crystal & space group & theory & result \\
\hline
F$_6$O$_2$PSb & #2 & r2SCAN+rVV10 & depth of the hole polaron level 3.01 eV; energy gain upon hole self-trapping 1.184 eV \\
LiMoO2(PO4) & Pna21 & r2SCAN & depth of the hole polaron level 1.97 eV; energy gain upon hole self-trapping 0.771 eV \\
Be$_2$N$_3$P & #36 & r2SCAN & depth of the hole polaron level 1.37 eV; energy gain upon hole self-trapping 0.08 eV \\
scandium tantalate (ScTaO$_4$) & #12 & r2SCAN & depth of the hole polaron level 2.25 eV; energy gain upon hole self-trapping 0.868 eV \\
Ca$_2$O$_8$Zr$_3$ & #12 & r2SCAN & depth of the hole polaron level 2.16 eV; energy gain upon hole self-trapping 0.784 eV \\
As$_4$O$_{15}$V$_2$ & #4 & r2SCAN & depth of the hole polaron level 1.88 eV; energy gain upon hole self-trapping 0.692 eV \\
C$_2$ILaO$_6$ & #15 & r2SCAN+rVV10 & depth of the hole polaron level 1.49 eV; energy gain upon hole self-trapping 0.617 eV \\
B$_2$Ga$_2$H$_2$O$_{18}$P$_4$Rb$_2$ & #1 & r2SCAN & depth of the hole polaron level 2.55 eV; energy gain upon hole self-trapping 0.997 eV \\
ordered Hf$_{0.25}$Zr$_{0.75}$O$_2$ & #1 & r2SCAN & depth of the hole polaron level 1.48 eV; energy gain upon hole self-trapping 0.471 eV \\
B$_4$La$_2$O$_9$ & #2 & r2SCAN & depth of the hole polaron level 2.21 eV; energy gain upon hole self-trapping 0.913 eV \\
O$_4$Y$_2$ & #12 & r2SCAN & depth of the hole polaron level 2.08 eV; energy gain upon hole self-trapping 0.81 eV \\
BaMgO$_2$ & #152 & r2SCAN & depth of the hole polaron level 1.45 eV; energy gain upon hole self-trapping 0.54 eV; depth of the self-trapped hole level on O 1.45 eV \\
orthorhombic sodium tantalum oxide & #62 & r2SCAN & depth of the hole polaron level 1.79 eV; energy gain upon hole self-trapping 0.597 eV \\
K4Bi2O5 & P-1 & r2SCAN & depth of the hole polaron level 1.40 eV; energy gain upon hole self-trapping 0.589 eV \\
cubic pyrochlore scandium pyrogermanate & - & r2SCAN & depth of the hole polaron level 1.57 eV; energy gain upon hole self-trapping 0.549 eV \\
NaTiCO$_{7}$P & #4 & r2SCAN+rVV10 & depth of the hole polaron level 2.66 eV; energy gain upon hole self-trapping 1.323 eV \\
Mg$_2$O$_8$P$_2$Sr & #147 & r2SCAN & depth of the hole polaron level 3.04 eV; energy gain upon hole self-trapping 1.355 eV \\
Ba2DySbO6 & Fm-3m & r2SCAN & depth of the hole polaron level 1.51 eV; energy gain upon hole self-trapping 0.37 eV \\
AsLaO$_3$ & #11 & r2SCAN & depth of the hole polaron level 1.38 eV; energy gain upon hole self-trapping 0.40 eV \\
protactinium oxytribromide (PaOBr$_3$) & #12 & r2SCAN+rVV10 & depth of the hole polaron level 1.41 eV; energy gain upon hole self-trapping 0.415 eV \\
AlO$_6$Y$_3$ & #36 & r2SCAN & depth of the hole polaron level 1.96 eV; energy gain upon hole self-trapping 0.62 eV; depth of the self-trapped hole level on O 1.96 eV \\
ferroelectric LiNbO3 & R3c & r2SCAN & depth of the hole polaron level 2.09 eV; energy gain upon hole self-trapping 0.73 eV \\
K2Ta4O11 & R-3c & r2SCAN & depth of the hole polaron level 2.10 eV; energy gain upon hole self-trapping 0.72 eV; depth of the self-trapped hole level on O 2.10 eV \\
BF$_5$Mg & #15 & r2SCAN+rVV10 & depth of the hole polaron level 4.03 eV; energy gain upon hole self-trapping 1.884 eV \\
lithium metagermanate (Li$_2$GeO$_3$) & #36 & r2SCAN & depth of the hole polaron level 2.36 eV; energy gain upon hole self-trapping 0.90 eV \\
CaTi5O11 & P21/c & r2SCAN & depth of the hole polaron level 1.78 eV; energy gain upon hole self-trapping 0.657 eV \\
C$_2$LaLiO$_6$ & #15 & r2SCAN & depth of the hole polaron level 2.08 eV; energy gain upon hole self-trapping 0.912 eV \\
O$_5$Sc$_2$Sr$_2$ & #55 & r2SCAN & depth of the hole polaron level 1.79 eV; energy gain upon hole self-trapping 0.63 eV \\
In$_2$Na$_2$S$_6$Si & #9 & r2SCAN+rVV10 & depth of the hole polaron level 1.50 eV; energy gain upon hole self-trapping 0.468 eV \\
β-rubidium oxalate & - & r2SCAN+rVV10 & depth of the hole polaron level 3.17 eV; energy gain upon hole self-trapping 1.25 eV \\
Ba2WO5 & Pnma & r2SCAN & depth of the hole polaron level 2.33 eV; energy gain upon hole self-trapping 0.96 eV \\
Ca$_2$Hf$_3$O$_8$ & #12 & r2SCAN & depth of the hole polaron level 2.14 eV; energy gain upon hole self-trapping 0.791 eV \\